Computed values

At the DFT (r2SCAN) level, SrMgCoN<sub>2</sub> (C2/m, no. 12) (temperature: 600) (remark: without scattering by spins) shows a maximum directional lattice thermal conductivity at 600 K from the Boltzmann transport equation with r2SCAN of 4.61 W/m·K, a mean κ<sub>lat</sub> at 600 K with no phonon–isotope scattering (r2SCAN phonon BTE) of 3.79 W/m·K, an a-axis lattice thermal conductivity at 600 K (r2SCAN, phonon BTE) of 3.23 W/m·K, a r2SCAN lattice thermal conductivity κ<sub>L</sub> in the b direction at 600 K from the phonon Boltzmann equation of 3.64 W/m·K and a phonon thermal conductivity along the c axis at 600 K from r2SCAN Boltzmann transport calculations of 3.46 W/m·K.